* IrGe (iridium germanide) (No. 62): HSE06 hybrid DFT N(E) within ~0.2 eV of E_F 0.405 states/eV per atom, polycrystalline shear modulus in the Voigt-Reuss-Hill approximation 59.13 GPa, VRH-averaged elastic modulus E 160.1 GPa, polycrystalline Poisson's ratio ν (Hill average) 0.354, longitudinal sound speed in the polycrystalline material 4.282 km s⁻¹, aggregate shear-wave velocity V_S 2.035 km s⁻¹